DFT results

[RPBE//rev-vdW-DF2] HF adsorbed on Si-terminated HfSi(210) (axes b < c < a) (remark: the same calculation in rev-vdW-DF2 missed its lab check): adsorption energy, with more negative values meaning stronger binding = -0.36 eV